Computed values

We ran r2SCAN+rVV10 on I-Cu₂MoS₄ in I4̄2m, tetragonal and found that its formation enthalpy is -0.5 eV per atom.
We ran r2SCAN+rVV10 on NiSiTe in P2₁3, cubic and found that its formation enthalpy is -0.1 eV per atom.
We ran r²SCAN on Sc2CoGe6 in Amm2 and found that its formation enthalpy is -0.4 eV per atom.
Experiment gives BeS (F-43m) a formation enthalpy of -55.8 kcal/mol (298 K). We ran r²SCAN on BeS in Cc and found that its formation enthalpy is -1.1 eV per atom.
We ran r2SCAN+rVV10 on Bi2Sc2In2S9 in P21/m and found that its formation enthalpy is -1.1 eV per atom.
When RbKLiAlAs2 in Pbcm is calculated with HSE06+D3, the formation enthalpy is -0.8 eV per atom.
We ran r2SCAN+rVV10 on AuCsIn₃Tl in P4/nmm, tetragonal and found that its formation enthalpy is -0.2 eV per atom.
When Ag₂CsS₃SeV in P1, triclinic is calculated with r2SCAN+rVV10, the formation enthalpy is -0.8 eV per atom.